amorphous HfO2 film surface with an areal OH density of 6.7/nm², reaction O-[C3H9Si]* + Y(MeCp)3 → O-Y(MeCp)2* + [C3H9Si]MeCp (Y(MeCp)3 = tris(methylcyclopentadienyl)yttrium) at a full inhibitor layer of (dimethylamino)trimethylsilane (bound by SiMe3(NMe2) + H* → SiC3H9* + C2H7N; 2.5 per nm²), surface cell area 1.19 nm², p = 10 Pa by transition-state theory on HSE06-D3(BJ)//r2SCAN+rVV10 (remark: not checked against measurements; from a constrained structure, not a true saddle; one patch of a glass that a learned potential made; with estimated vibrations) -> log10 of the rate constant of the reaction from the adsorbed state in s⁻¹ (250 °C) -27.2
clean (110) facet of W, reaction C2H5S* + H2 → EtSH + H* at a full inhibitor layer of ethanethiol (bound by EtSH → C2H5S* + ½ H2; 6.1 per nm²), surface cell area 1.48 nm², p = 10 Pa by transition-state theory on optB88-vdW//r2SCAN+rVV10 (remark: r2SCAN+rVV10 missed its lab check on layers' densities and losses; a higher saddle may lie on the way; an unconfirmed saddle; the saddle covers only an earlier part of the step) -> log10 of the rate constant of the reaction from the adsorbed state in s⁻¹ (250 °C) 1.1, log10 of the reaction probability per collision (250 °C) -13.6